First-principles data

crystal	method	result
InxGa1−xAs (x = 0.25)/InxAl1−xAs (x = 0.25) heterojunction, pseudomorphic on In0.25Ga0.75As(001)	HSE06 + spin-orbit coupling	Ec(In0.25Al0.75As) - Ec(In0.25Ga0.75As) 0.652 eV; Ev(In0.25Ga0.75As) - Ev(In0.25Al0.75As) 0.396 eV; calculated bandgap of In0.25Ga0.75As 0.883 eV; calculated bandgap of In0.25Al0.75As 1.93 eV
In0.5625Al0.125Ga0.3125As/GaAs0.5625Sb0.4375 on InP(001)	HSE06 + spin-orbit coupling	Ec(GaAs0.5625Sb0.4375) - Ec(In0.5625Al0.125Ga0.3125As) 0.327 eV; Ev(In0.5625Al0.125Ga0.3125As) - Ev(GaAs0.5625Sb0.4375) -0.408 eV; calculated bandgap of In0.5625Al0.125Ga0.3125As 0.771 eV; calculated bandgap of GaAs0.5625Sb0.4375 0.690 eV